At the r2SCAN level, PdIrTe3 (Cmc2_1, orthorhombic) (remark: doubtful: two programs disagree under PBEsol) shows a heat of formation of -0.33 eV per atom. According to r²SCAN+SOC, the (010) surface of CuGe2As3 (Imm2) (11.8 Å film) has a density of electronic states g(E) within roughly 0.2 eV on either side of the Fermi level of 0.172 states/eV per atom. According to r2SCAN, substitutional Li on the Zn site (LiZn) (site 2 of 3) in Ba2Zn4In3Sn (P-4m2, tetragonal) (1 in 16) has a substitutional energy of -0.15 eV. At the HSE06 level, a (100)-oriented CeRu2P2 surface (I4/mmm, tetragonal) (6.0 Å film) (remark: doubtful: the cell's symmetry or starting geometry may have kept it from a lower structure) shows a work function φ of 4.17 eV. At the PBEsol level, a neutral missing I atom (VI) (site 1 of 2) in KBa2TlI6 (R3, rhombohedral) (30-atom cell, from the pure elements) shows a defect formation enthalpy ΔHf of 3.50 eV. According to rVV10, HfZr3Se12 (Cm, monoclinic) has an enthalpy of mixing ΔH_mix from the P21/m end members HfSe3 and ZrSe3 of -0.015 meV per atom. At the PBEsol+DMFT level, LaYCo2 (Amm2, orthorhombic) shows a largest screened d-shell local moment in the paramagnetic phase of 0.255 μ_B and a maximum short-time (τ = 0) d-shell moment of 1.461 μ_B. At the MS1 level, the (110) surface of ScHfCo2 (P4/mmm) (8.8 Å film) shows a net magnetization of 0.34 μ_B/atom. At the r²SCAN+D3(BJ)-ATM level, a (11-20)-oriented CdIn4Sb4S surface (R3m, rhombohedral) (9.1 Å film) shows an EA of 3.72 eV. According to PBEsol, Ca6Cu14MgZn2Ag (R3m) has a volume of 16.3 A^3/atom. At the PBEsol level, YScAsTe (R3m, rhombohedral) shows a C13 of 51.15 GPa, a C33 of 144.4 GPa, a C44 of 63.31 GPa, a Poisson's ratio (Voigt–Reuss–Hill average) of 0.237, a longitudinal wave speed cL in a polycrystal of 4.958 km/s and a transverse sound velocity vt of the polycrystalline aggregate of 2.909 km/s. According to r2SCAN, substitutional Cl on the S site (ClS) (site 5 of 7) in Cd5Zn3S7Se (P3m1, trigonal) (1 in 21) has a substitutional energy of 1.13 eV. At the r2SCAN level, Tl7InTe4 (P3m1, trigonal) (remark: doubtful: the gap is so narrow that the bands may be inverted) shows a me* of 0.25 mₑ. According to r2SCAN, substitutional Al on the Sn site (AlSn) in La3Pd2NiSn3 (P31m, trigonal) (1 in 9) has a density of electronic states g(E) within roughly 0.4 eV on either side of the Fermi level of 0.364 states/eV per atom. At the vdW-DF3-opt2 level, the (100) surface of Cd2HgS2Se (Cmc21) (18.9 Å film) shows an EA of 5.09 eV. According to r2SCAN, a neutral missing Te atom (VTe) (site 4 of 8) in CdZn7Te8 (P3m1, trigonal) (48-atom cell, from the pure elements) has a defect formation enthalpy ΔHf of 2.11 eV.